{"formula": "reaction AlH3(N(CH3)3)* → AlH3* + N(CH3)3* on Al-terminated γ-TiAl(110) precovered with 7.3 Br per nm²", "case": "A = 1.37 nm²", "xc": "r²SCAN+rVV10//rev-vdW-DF2", "remark": "the same calculation in rev-vdW-DF2 missed its lab check on clean surfaces' barriers; the layer has a lower arrangement that the search missed; the barrier may be too high, as the path starts above the reactants' lowest state; the saddle has no imaginary mode on a rigid slab; the surface itself rearranges; counts from the reactant's rearranged layer; the top may be too high, as its layer is in a higher form than the reactant's; may include a further rebuilding of the surface; the slab's lower magnetic state isn't used", "change in apparent activation energy relative to the clean surface, both measured from the gas phase [eV]": 0.02}